Simulation summary

With r2SCAN+rVV10, we obtain for a 5-atom Al cluster on Ag(111) (unreacted with the surface) (remark: this method missed its lab check) an energy of the heaped or upright form less the flat-lying form of 0.63 eV. With DFT (PBEsol), we obtain for the $\mathrm{Ga_{Ni}}$ defect in B2 NiAl (remark: not checked against measurements) a relaxation volume of 6.6 Å³, a slope of the formation energy with tensile biaxial strain in the (001) plane of -49 meV/% and a slope of the formation energy with tensile strain under uniaxial stress along [100] of -15 meV/%. With HSE06 hybrid DFT, we obtain for oxygen vacancy (V_O) in low-density amorphous InGaZnO$_4$ (ρ = 5.53 g/cm³) (structure 1, 168 atoms per cell, E$_F$ = E$_C$, μ = ½E(O$_2$)) (remark: a learned potential made the glass; not checked against measurements) a lowest formation energy plus long-range migration barrier (charge +2) of 3.97 eV. With r2SCAN+rVV10, we obtain for the reaction [C4H6O]H* + RuO4 → [C4H6O]ORuO2(OH)* at a full inhibitor layer of butanal (bound by butanal → C4H7O* + ½ H2; 3.8 per nm²) on bare Ru(0001) (1.57 nm² cell) (remark: its electronic state is in doubt) a reacting H-O distance at the transition state of 2.18 Å, a reacting C-O distance at the transition state of 1.82 Å and a reacting C-H distance at the transition state of 1.10 Å. Calculations on the reaction CHCHCHCHCHCH* → CHCHCHCH* + C2H2* on Mo(110) with harmonic transition-state theory on rev-vdW-DF2 (remark: this method missed its lab check on barriers) yield a log10 of the forward rate constant in s⁻¹ (200 °C) of 8.2, a log10 of the forward rate constant in s⁻¹ (300 °C) of 9.1, a log10 of the forward rate constant in s⁻¹ (400 °C) of 9.7 and a log10 of the backward rate constant in s⁻¹ (300 °C, per site at unit coverages) of -0.9. Calculations on the etch step (*O)2Si(OH)2 + H2O(g) + NH3(g) → (*O)Si(OH)3 + *OH + NH3(g) (H2O breaking the Si-O back bond, with NH3 as the proton's relay; once the site has reacted with 1 H2O) on α-cristobalite SiO$_2$(101) surface with 4.9 single silanols/nm² (in-plane cell area of 1.63 nm²) with rev-vdW-DF2//r2SCAN+rVV10 (remark: not checked against measurements; a better way to the gas may need less) yield a desorption energy of the gaseous product of 0.76 eV. Calculations on La-substituted wurtzite Al$_{0.75}$Sc$_{0.25}$N (16.7% cation-site substitution) ((0001) film, biaxial strain ε = +1%, one quasi-random cation arrangement in an Al$_{28}$Sc$_{12}$La$_8$N$_{48}$ cell) with r2SCAN+rVV10 yield a density of 4.137 g/cm³, an effective polar phonon frequency (perpendicular to c) of 479 cm-1 and an effective polar phonon frequency (along c) of 408 cm-1. Calculations on SiHCl2 adsorbed on Si-terminated tetragonal MoSi2(112) precovered with 9.7 N per nm² (1.24 nm² cell) with rev-vdW-DF2 (remark: the surface itself rearranges; the layer has a lower arrangement that the search missed; may include a further rebuilding of the surface) yield a net Bader charge on the adsorbate of -0.38 e, a work function change on adsorption of -0.28 eV and a highest harmonic wavenumber of the adsorbate of 2167 cm-1. With ωB97X-D3(BJ), we obtain for gaseous Ir(CO)3(NO)⁺ (doublet, cation of: tricarbonyl(nitrosyl)iridium) a highest Hirshfeld spin population on one carbonyl ligand of 0.02 and a Hirshfeld spin population on the nitrosyl ligand of 0.89. Calculations on one W atom on free-standing graphene with a divacancy whose 4 rim atoms are replaced by N and O in turn (at the transition state for passing through) with r2SCAN+rVV10 yield a distance from the sheet's mid-plane of 0.21 Å, a Bader charge of W of 1.81 e, a shortest W-O distance of 1.81 Å, a shortest W-N distance of 1.99 Å, a shortest W-C distance of 2.21 Å and a deformation energy of the sheet of 5.68 eV. With r2SCAN meta-GGA, we obtain for the $\mathrm{Be_{C}}$ defect in cubic C [Fd$\bar{3}$m, No. 227] (total magnetic moment 1 μB for q = -1 and 0 μB for q = -2) (remark: the carrier changes its orbital on the way; such barriers missed their lab check, and real ones can be far lower) a Marcus capture barrier (hole capture at charge -2) of 2.49 eV. Calculations on the gas-phase reaction MgCp(NEtMe) → MgCp + NEtMe with a collision-limit estimate on ωB97M-V//PBE0-D3(BJ) (remark: not checked against measurements) yield a log10 of an upper bound on the high-pressure rate constant in s⁻¹ (200 °C) of -14.3, a log10 of an upper bound on the high-pressure rate constant in s⁻¹ (300 °C) of -8.6 and a log10 of an upper bound on the high-pressure rate constant in s⁻¹ (400 °C) of -4.6. With rev-vdW-DF2, we obtain for the reaction Al(C$_2$H$_5$)* + H* → Al* + C$_2$H$_6$* on Al/Ir-terminated IrAl(110) (remark: this method puts whole depositions too far uphill) a reaction energy (each species adsorbed separately) of 0.78 eV. With DFT (PBEsol), we obtain for polar orthorhombic (Pca21) Hf0.5Zr0.5O2 with Ga on 6.25% of the cation sites and compensating vacancies on 1.56% of the O sites ((001) film at -3% biaxial strain, one quasi-random Hf15Zr15Ga2O63 cell, uniform polarization reversal through the tetragonal structure) (remark: not checked against measurements) a switching barrier of 62.9 meV per formula unit, an energy of the reversed state relative to the start, with the dopants left in place of 36.2 meV per formula unit and a spontaneous polarization (half the charge switched along c) of 55.8 μC/cm². Calculations on the elementary step Ni(CH$_2$CHCH$_2$)* + H* → Ni* + CH$_3$CHCH$_2$* on NiSi$_2$(111) with Si termination with harmonic transition-state theory on RPBE//rev-vdW-DF2 (remark: the saddle is only one stage's, and another may be higher; DFT didn't follow the whole path) yield a log10 of the forward rate constant in s⁻¹ (200 °C, per site at unit coverages) of -8.4, a log10 of the forward rate constant in s⁻¹ (300 °C, per site at unit coverages) of -4.6, a log10 of the forward rate constant in s⁻¹ (400 °C, per site at unit coverages) of -1.9 and a log10 of the backward rate constant in s⁻¹ (300 °C, per site at unit coverages) of -3.1. With r2SCAN+rVV10, we obtain for the reaction Si-CH3 + NH3 → Si-NH2 + CH4 of one molecule with one Si-CH3 bond in porous organosilicate glass (SiCOH) with two methyl groups to three Si (modelled as Si27C18O45H54) (at one 1.84 Å bond picked as typical, with the attacked Si bonded to 3 O and 1 C, and the leaving C to 3 H and 1 Si at angles of 111°, 111° and 112° to the bond, at the transition state) (remark: the glass is a bond-switching model) an imaginary wavenumber with the rest of the glass held still of 1199 cm-1, a distance from the attacked Si to the leaving C of 2.37 Å, a distance from the attacked Si to the molecule's N of 1.86 Å, a distance from the molecule's N to the transferred H of 1.18 Å and a distance from the leaving C to the transferred H of 1.52 Å. With scalar-relativistic r2SCAN, we obtain for a neutral H atom interacting with a neutral Cr atom in vacuum (most stable electronic state found within the spin-unrestricted approach) a net number of unpaired spins (0.6 Å apart) of 5, a net number of unpaired spins (0.7 Å apart) of 5, a net number of unpaired spins (0.8 Å apart) of 5, a net number of unpaired spins (0.9 Å apart) of 5, a net number of unpaired spins (1 Å apart) of 5 and a net number of unpaired spins (1.1 Å apart) of 5. Calculations on the gas-phase dissociation SbHMe⁺ → SbMe⁺ + H with ωB97M-V//ωB97X-D3(BJ) (remark: not checked against measurements) yield a dissociation energy at 0 K of 2.52 eV. With LAK ΔSCF on r2SCAN geometries, we obtain for an O atom (neighbours Zn at 2.01 Å (which has 3 O), Zn at 2.07 Å (4 O), Zn at 2.15 Å (4 O), In at 2.16 Å (5 O); 1.75 Å from the defect) at an O vacancy holding one H (charge +1; as H on metal; the missing O was bonded to 1 In and 3 Zn; nearest metals Zn at 1.7 Å, In at 2.1 Å, Zn at 2.2 Å, Zn at 2.5 Å and Zn at 3.1 Å) in amorphous In-Zn oxide (In:Zn = 1:3) (remark: not checked against measurements; a learned potential made the glass; without the cell's charged background, about 0.2 eV higher per unit of positive charge) a core-level O 1s binding-energy shift (relative to its element's mean in the defect-free film) of 0.35 eV. With rev-vdW-DF2, we obtain for loss of one H atom from adsorbed SiHCH2CHCH2 to the surface, forming SiCH2CHCH2* and H*, on Si-terminated CoSi2(111) a Si-H distance in the transition state (breaking bond) of 1.94 Å, a magnitude of the transition state's imaginary frequency (rigid slab) of 927 cm-1, a net Bader charge on the adsorbate in the transition state of -0.34 e and a zero-point correction to the forward barrier of -0.09 eV. Calculations on clean anatase TiO$_2$(101) with adsorbed H$_2$O$_2$ (intact molecule, surface coverage 0.86 nm^-2) with r2SCAN+rVV10 yield a shortest bond from adsorbate O to surface Ti of 2.25 Å, a shortest hydrogen bond (O-H···O, from the adsorbate's H to the acceptor) of 1.79 Å, a largest change in O-H bond length on adsorption of 0.020 Å and a largest change in O-O bond length on adsorption of -0.008 Å. With r2SCAN on HSE06 geometries, we obtain for the $\mathrm{C_{i}}$ defect in 4H-SiC (4H polytype, charge +1, spin 1/2, about C1 symmetry, nucleus: Si with 4 C at 1.82 to 1.87 Å, 1.82 Å from the atom with the most spin) (remark: the isotropic part lacks core polarization) an isotropic ²⁹Si hyperfine coupling a of -23.1 MHz and an axial ²⁹Si hyperfine coupling b (A∥ = a + 2b) of -2.88 MHz. With ωB97M-V//ωB97X-D3(BJ), we obtain for the gas-phase dissociation HfI(NMe2)2⁻ → HfI(NMe2) + NMe2⁻ (remark: not checked against measurements) a dissociation energy at 0 K of 3.96 eV. Calculations on the gas-phase dissociative electron attachment e⁻ + ZrCpF3 → ZrCpF2⁻ + F with PBE0-D3(BJ)//ωB97X-D3(BJ) (remark: not checked against measurements) yield a thermochemical threshold energy at 0 K of 5.92 eV.